Calculated properties

[r2SCAN] Fe5CoGe6 (P2/m), (100) surface, ending in half a plane of Fe over FeGe3: sphere-integrated magnetic moment of the topmost iron atoms = 2.77 μ_B
[r2SCAN] CoPd7 (I4/mmm), (101) surface, ending in half a plane of Co over Pd: sphere-integrated magnetic moment of the topmost cobalt atoms = 2.36 μ_B, sphere-integrated magnetic moment of the topmost palladium atoms = 0.27 μ_B
[r²SCAN+U] triclinic Ni3Fe4(PO4)6 (#2), (0 0 1) surface, terminated by half a layer of O, with FeO beneath: sphere-integrated magnetic moment of the topmost iron atoms = 3.78 μ_B, sphere-integrated magnetic moment of the topmost nickel atoms = 1.70 μ_B
[r2SCAN] Ba2BiCoO6 (I4/mmm), (101) surface, ending in half a plane of Bi over BaO2: sphere-integrated magnetic moment of the topmost cobalt atoms = 1.98 μ_B
[r2SCAN] LuCr4Al8 (I4/mmm), (110) surface, ending in half a plane of Cr over 2 Al: sphere-integrated magnetic moment of the topmost chromium atoms = 3.39 μ_B
[r2SCAN] CoPd (Cmcm), (010) surface, ending in Pd over Co: sphere-integrated magnetic moment of the topmost palladium atoms = 0.34 μ_B, sphere-integrated magnetic moment of the topmost cobalt atoms = 2.16 μ_B
[r²SCAN+U] KNa2FeO3 (Pnma), (100) surface, ending in half a plane of Na4O2 over KFeO: sphere-integrated magnetic moment of the topmost iron atoms = 3.52 μ_B
[r2SCAN] rhombohedral MgTi2(PO4)3 (#167), (10-14) surface, O-terminated, with TiO beneath: sphere-integrated magnetic moment of the topmost titanium atoms = 0.63 μ_B
[r2SCAN] PtVO4 (I41md), (110) surface, ending in 2 O over PtV: sphere-integrated magnetic moment of the topmost vanadium atoms = 0.01 μ_B
[r²SCAN+rVV10] triclinic C22H34Co2N2O20 (#2), (1 0 0) surface, terminated by O (out of CO), with half a layer of H, O, CO, half a layer of H, H, C (out of CO) and C beneath: sphere-integrated magnetic moment of the topmost cobalt atoms = 2.58 μ_B
[r²SCAN+U] VB2O4 (C2/c), (100) surface, ending in B over O: sphere-integrated magnetic moment of the topmost vanadium atoms = 2.11 μ_B
[r2SCAN] tetragonal YbSe2 (#129), (0 0 1) surface, Se-terminated, with Yb beneath: sphere-integrated magnetic moment of the topmost ytterbium atoms = 0.52 μ_B
[r²SCAN+U] trigonal LaCrTeO6 (#163), (10-12) surface, terminated by 2 O, with 2 O and CrTe beneath: sphere-integrated magnetic moment of the topmost chromium atoms = 2.29 μ_B
[r²SCAN+U] monoclinic SrFe3(P2O7)2 (#14), (0 1 0) surface, terminated by O (out of FeO2), with O, P, O, FeO (out of FeO2) and O beneath: sphere-integrated magnetic moment of the topmost iron atoms = 3.38 μ_B
[r²SCAN+U] NiNb2O6 (Pbcn), (110) surface, ending in O over O and NiNb: sphere-integrated magnetic moment of the topmost nickel atoms = 1.65 μ_B
[r²SCAN+U] V(PO4)F (C2/c), (11-1) surface, ending in half a plane of O over P, half a plane of O and 2 O: sphere-integrated magnetic moment of the topmost vanadium atoms = 0.80 μ_B
[r²SCAN+U+rVV10] hexagonal Rb3W2Cl9 (#194), (10-10) surface, terminated by half a layer of RbCl, with 2 Cl beneath: sphere-integrated magnetic moment of the topmost tungsten atoms = 1.76 μ_B
[r2SCAN] triclinic Gd3(BO3)S3 (#2), (0 1 1) surface, S-terminated, with O beneath: sphere-integrated magnetic moment of the topmost gadolinium atoms = 6.96 μ_B
[r2SCAN] tetragonal Ce2O2Te (#139), (1 0 3) surface, O-terminated, with Ce beneath: sphere-integrated magnetic moment of the topmost cerium atoms = 0.91 μ_B
[r2SCAN] trigonal BiAlIrO6 (#163), (10-10) surface, terminated by Al (out of AlIr), with half a layer of O, half a layer of O, Ir (out of AlIr) and Bi2O4 beneath: sphere-integrated magnetic moment of the topmost iridium atoms = 1.06 μ_B
[r2SCAN] D019 Fe3Ge (#194), (10-11) surface, terminated by 2 Fe, with FeGe beneath: sphere-integrated magnetic moment of the topmost iron atoms = 2.91 μ_B
[r²SCAN+U+rVV10] CdI2-type CoBr2, (10-11) surface, Br-terminated, with Co beneath: sphere-integrated magnetic moment of the topmost cobalt atoms = 2.64 μ_B
[r2SCAN] NiPt2O6 (P-31m), (10-11) surface, ending in O over O and Pt: sphere-integrated magnetic moment of the topmost nickel atoms = 1.59 μ_B
[r²SCAN+U] tetragonal MgNiO2 (#141), (1 0 0) surface, MgNiO2-terminated, with MgNiO2 beneath: sphere-integrated magnetic moment of the topmost nickel atoms = 1.65 μ_B
[r2SCAN] monoclinic K2Na2IrO4 (#14), (0 0 1) surface, terminated by half a layer of K, with O, Na2O, KIrO, O, O, KIrO, Na2O, O and 2 K beneath: sphere-integrated magnetic moment of the topmost iridium atoms = 1.15 μ_B
[r2SCAN] Ti4O3N (Pm-3m), (110) surface, ending in half a plane of Ti2O2 over Ti2ON: sphere-integrated magnetic moment of the topmost titanium atoms = 0.08 μ_B
[r2SCAN] tetragonal CeRu2Si2 (#139), (1 0 1) surface, terminated by half a layer of Ce, with Ru beneath: sphere-integrated magnetic moment of the topmost cerium atoms = 1.02 μ_B
[r2SCAN] RhPt4 (I4/m), (121) surface, ending in RhPt4 over RhPt4: sphere-integrated magnetic moment of the topmost platinum atoms = 0.31 μ_B, sphere-integrated magnetic moment of the topmost rhodium atoms = 1.03 μ_B
[r2SCAN] tetragonal MnNi4 (#87), (1 1 0) surface, terminated by half a layer of Mn, with Ni beneath: sphere-integrated magnetic moment of the topmost manganese atoms = 4.02 μ_B, sphere-integrated magnetic moment of the topmost nickel atoms = 0.80 μ_B
[r2SCAN] tetragonal CoPt2 (#139), (0 0 1) surface, Pt-terminated, with Co beneath: sphere-integrated magnetic moment of the topmost platinum atoms = 0.33 μ_B, sphere-integrated magnetic moment of the topmost cobalt atoms = 2.26 μ_B
[r2SCAN] Li2CuW2O8 (P-1), (101) surface, ending in O over Li: sphere-integrated magnetic moment of the topmost copper atoms = 0.67 μ_B
[r2SCAN] cubic Fe3Ir (#225), (1 0 0) surface, terminated by half a layer of Fe, with FeIr beneath: sphere-integrated magnetic moment of the topmost iron atoms = 3.23 μ_B, sphere-integrated magnetic moment of the topmost iridium atoms = 0.91 μ_B